Q: What does vdW-DF-C09 give for CdCl2-type nickel chloride (-3% biaxial strain in (0001), no Poisson relaxation)?
A: The net magnetization is 0.67 Bohr magnetons per atom.

Task: estimate the PBE result for monoclinic Sn₂LaNbO₆ (C2/m).
Answer: average distance from the Sn site to its 5 nearest neighbors 2.489 Å

Task: estimate the PBEsol result for KLaHfTiO6 (Pmm2).
Answer: effective mass of electrons 1.03 m₀

Q: What does PBE give for monoclinic InCu₇O₄ (C2/m) (-1% uniaxial strain parallel to [001])?
A: The V/N is 14.7 Å³/atom.